Pd substituting for Ga in zinc blende gallium phosphide (1 in 27) was studied in PET-OMat-S (machine-learned potential), where its substitution energy equals 1.65 eV.
Within DFT-PBEsol, rhombohedral ordered SnS0.75SeTe0.25 (space group R3m, #160) is found to have an electronic DOS in a window of about ±0.4 eV centered on the Fermi energy of 0.234 states/eV per atom.
Cl substituting for O in monoclinic K2RuO2F4 (space group C2/m, #12) (1 in 8) was studied in DFT (LDA), where its net μ_spin per cell equals 2.993 μB and its maximum spin magnetic moment on a single atom equals 1.713 μB.
monoclinic RuAsP (space group P2/m, #10) was studied in DFT-r2SCAN, where its calculated maximum gap around the Fermi energy equals 0.319 eV and its calculated electronic gap between occupied and empty levels equals 0.319 eV. Experimentally, RuAsP (phase not stated) has an optical gap of 0.8 eV (298 K, approximate, sintered powder, diffuse reflectance).
The (100) facet of tetragonal LaCoNiP2 (lanthanum cobalt nickel phosphide) (space group I-4m2, #119) (5.7 Å film) was studied in PBEsol+DMFT, where its maximum long-time d-shell magnetic moment in the paramagnetic phase equals 0.165 μB, its maximum instantaneous local moment of a d shell equals 1.374 μB and its quasiparticle mass renormalization equals 1.222.
Within DFT-PBEsol, Sc2Ag2C (space group R-3m) is found to have a formation enthalpy of -0.32 eV/atom.
The (10-10) facet of hexagonal Sr3InO (strontium indium oxide) (space group P63/mmc, #194) (12.6 Å film) was studied in DFT-PBEsol, where its electronic DOS in a window of about ±0.2 eV centered on the Fermi energy equals 0.825 states/eV per atom.
Mn substituting for Ge in GeAs2Te4 (space group R-3m) (1 in 4) was studied in r2SCAN+rVV10, where its a-axis lattice constant equals 4.082 Å, its c lattice constant equals 40.08 Å, its avg. dopant–NN distance (6 neighbors) equals 2.866 Å and its ΔV_atom/V_atom equals -0.758 %.